{"formula": "AuAg2Sn4", "sg": "C2/m, monoclinic", "case": "(001) facet, 5.5 Å thick", "xc": "GGA-PBEsol", "work function φ [eV]": 4.24}
{"formula": "GaAl2P3", "sg": "P31m, trigonal", "case": "Sn substitutional on Ga, substitution level 1/6", "xc": "r2SCAN+D3(BJ)", "calculated largest energy gap near the Fermi level [eV]": 1.691, "calculated gap between the highest occupied and lowest unoccupied levels [eV]": 0.000}